Calculated properties

| Formula | Symmetry | Case | Functional | Remark | Result |
|---|---|---|---|---|---|
| (110) CuCl surface | - | reaction Cu(dmae)* → Cu vacancy + Cu(dmae)(g) (dmae = 2-dimethylaminoethoxide) at a top Cu atom (originally bonded to 3 Cl), 1.60 nm² surface cell | ωB97M-V//r2SCAN+rVV10 | not checked against measurements; the whole slab distorted, so it may not be the real surface | etch product desorption energy 3.30 eV |
| thermal ALD of Cu on Cu(111) from [CuI]3, then AlH3(N(CH3)3) | - | doses: 10 Pa for 2 s then 100 Pa for 10 s, with 5 s purges | a mean-field microkinetic model on rev-vdW-DF2 (worse than guessing on published processes) | this model missed its lab check; growth may be false or begin too cold, as the functionals may put it too far downhill; by-products leave only because the model's crowding weakens their binding; unlimited, CVD-like growth from an endless supply of gas, off the film's composition; the co-reactant alone keeps depositing its own metal; growth may be false, as a reactant would probably just condense | net number of Cu atoms deposited per unit area per cycle at 100 °C 94 atoms/nm² |
| GaN (gallium nitride) | - | Zn–O complex (ZnGa–ON), lowest-energy configuration for each charge state | DD-r2SCAN | not checked against measurements | relaxation volume ΔV$_{rel}$ of the 0 charge state 1.5 Å^3; formation energy sensitivity to equibiaxial tensile strain in the (001) plane for the defect with charge 0, ∂E$_{form}$/∂ε -35 meV/%; strain sensitivity of the defect formation energy under [100] uniaxial tensile stress, signed minimum over orientations (q = 0) -13 meV/%; highest slope of formation energy vs. tensile strain among defect orientations, uniaxial stress along [100], charge 0 -9 meV/% |
| cleavage of the Si–Si bond in the Si cluster model Si(OH)$_{3}$-SiH$_{2}$F by aqueous OH⁻ | - | associative attack at 1 molar etchant, with 3 more water molecules included explicitly | PBE0-D3(BJ)/SMD//B3LYP-D4 | this method missed its lab check | Δ‡G at 25 °C (greatest increase from the reactants or any preceding local minimum) 53.4 kJ/mol; log10(k$_{Eyring}$/s⁻¹) per bond at 25 °C with 1 mol/L etchant 3.4 |
| cyclo[CH$_{2}$CHCHCHCHCH] adsorbed on Ru(10$\bar{1}$5) precovered with 11.8 O per nm² | - | surface cell area 1.35 nm² | r2SCAN+rVV10//rev-vdW-DF2 | the same calculation in rev-vdW-DF2 missed its lab check on clean surfaces; an adsorbed state may be short-lived; the search may have missed a lower arrangement of the layer | formation energy w.r.t. CH$_{4}$(g) + H$_{2}$(g) 6.66 eV; adsorption energy relative to that on the clean surface (positive = destabilized) 2.44 eV |
| hydrogen-terminated germanium (111) with one Ge-H bond per top-layer atom | - | etch step (*Ge)SiHCl2 + HF(g) → *GeH + SiHCl2F(g) (HF breaking the last Si-Ge back bond), 1.25 nm² surface cell | HSE06-D3(BJ)//r2SCAN+rVV10 | its k-points omit Γ, so the gap may be too wide | lowest unoccupied energy level of the slab relative to vacuum after the reaction step and removal of any gaseous product -3.05 eV |
| 6-atom Co cluster supported on TiN(111), where a full O layer sits in the lattice sites of the next N layer and one O in three bears H | - | no reaction with the surface | r2SCAN+rVV10 | this method missed its lab check; a larger cell may hold a lower, longer shape; rests on an intact structure that is metastable against reacting with the surface; an idealized termination; the flat form isn't level | total energy difference, heaped or upright configuration minus flat-lying configuration -1.30 eV |
| conversion of surface-bound NH$_{3}$ to surface-bound NH$_{2}$ and one H adatom on Rh(211) with acac preadsorbed at an areal density of 1.7 nm⁻² | - | 1.78 nm² cell, acac: acetylacetonate | r2SCAN+rVV10//rev-vdW-DF2 | the same calculation in rev-vdW-DF2 missed its lab check on clean surfaces' barriers; the slab's lower magnetic state isn't used | energy barrier for the surface reaction from the adsorbed initial state 1.12 eV; reverse activation energy relative to the separately adsorbed products 1.32 eV |
| Ga-Zn-O in the amorphous phase (Ga:Zn at. ratio 5:1) | - | O atom (bonded to 3 Ga; 2.65 Å from the defect) at an O vacancy holding one H (charge +1; as H on metal; the missing O was bonded to 2 Ga and 1 Zn; nearest metals Ga at 2.0 Å, Ga at 2.0 Å, Zn at 2.6 Å, Ga at 3.1 Å and Ga at 3.3 Å) | LAK on r2SCAN geometries | such values missed their lab check; a learned potential made the glass | ¹⁷O C_Q 5.64 MHz |
| cubic MgZn$_{3}$Se$_{4}$ | P$\bar{4}$3m, #215 | Mo substitutional on Mg (MoMg), chemically ordered alloy | r²SCAN | - | nearest-neighbour Mo–Se distance, charge state +2 2.45 Å; off-center distance of the Mo dopant, charge state +2 0.01 Å; nearest-neighbour Mo–Se distance, charge state +1 2.51 Å; off-center distance of the Mo dopant, charge state +1 0.16 Å; nearest-neighbour Mo–Se distance, charge state 0 2.58 Å; off-center distance of the Mo dopant, charge state 0 0.00 Å |
| monoclinic GaAl$_{7}$N$_{8}$ | Cm, #8 | Pt substitutional on Ga (PtGa), chemically ordered alloy | DD-RSH-CAM | - | emission bandwidth at room temperature for hole capture by a center of charge -1 0.53 eV |
| aqueous [Pb(CH2N5)2(H2O)3] | - | roughly square pyramidal, singlet, ligand bound by 2 ring N; ligand, in any protonation state: 5-aminotetrazolate | ωB97M-V/SMD//B3LYP-D4 with no outer waters | - | net atomic charge of lead from intrinsic atomic orbitals 1.23 e; mean intrinsic atomic orbital charge per 5-aminotetrazolate ligand -0.65 e; IAO group charge averaged over the water ligands 0.03 e; highest IAO charge on any H atom 0.418 e |